DFT results

HSE06 + one-dimensional multiphonon theory predicts that H at an interstitial site (H_i) in monoclinic HfO2 (spin-polarized, total moment 1 μB at charge state 0 and 0 μB at charge state -1) (remark: one charge is never the lowest (negative U); depends on where the coupling is taken; such values missed their lab check badly, and real capture can be far faster) has a direct NMP electron capture cross section, 300 K, charge state 0 of 3.5e-17 cm², a direct NMP electron capture cross section, 150 K, charge state 0 of 1.3e-17 cm², a direct NMP electron capture cross section, 450 K, charge state 0 of 8.1e-17 cm², a nonradiative electron capture coefficient at room temperature, direct multiphonon emission, for a center initially in charge state 0 of 3.3e-10 cm³/s and a thermal activation energy of σn near 300 K, electron capture at q = 0 of 0.05 eV.